First-principles data

Within r2SCAN+D4, trigonal Bi₂Sb₄Te₇Se₂ [P3̄m1] is found to have a magnetic moment per atom of 0.00 μ_B/atom.

ferruccite (NaBF₄) was studied in HSE06 hybrid DFT, where its computed min. direct gap equals 10.47 eV, its ρ_calc equals 2.47 g/cm3 and its formation energy with respect to competing phases equals -192 meV per atom. In experiments on it, the density is 2.4 g/cm³ (ferruccite).

orthorhombic CsGeBr₃ [P2₁2₁2₁] was studied in HSE06 hybrid DFT, where its computed min. direct gap equals 3.97 eV.

Within r2SCAN+U, triclinic FeLiP₃O₉ [P1] (remark: the magnetic order is undecided) is found to have a largest site-resolved magnetic moment of 3.45 Bohr magnetons, a Js of 0.00 T and a lowest energy among non-FM spin configurations, referenced to FM of 0.0 meV per magnetic atom.

SrBe3O4 [P-62c] was studied in r2SCAN meta-GGA, where its ρ_calc equals 3.65 g/cm3, its formation energy with respect to competing phases equals -12 meV per atom and its energy of cohesion equals 6.06 eV per atom.

Within r2SCAN+U, rhombohedral La₂MgCoO₆ (lanthanum magnesium cobalt oxide) [R3̄] is found to have a computed bandgap energy of 1.87 eV.

orthorhombic KCuZnTe₂ (potassium copper zinc telluride) [Cccm] was studied in r2SCAN meta-GGA, where its magnetic moment per atom equals 0.00 μ_B/atom.

Within GGA-PBE, tetragonal intermetallic Ni₃Rh₄Cu [P4̄m2] is found to have an average volume per atom of 12.7 A^3/atom.